DFT results

Task: estimate the r2SCAN+rVV10 result for Ba₂BiI (R3̄m, no. 166).
Answer: formation energy per atom -1.58 eV atom⁻¹

Q: What does r2SCAN give for B20 manganese monosilicide?
A: The crystal density is 5.83 g cm⁻³, the energy relative to competing phases is -16 meV atom⁻¹, the E_coh per atom is 4.28 eV atom⁻¹ and the DOS at the Fermi level is 0.25 per eV per atom.
As measured, MnSi (P213) has a density of 5.826 g/cm³ (X-ray).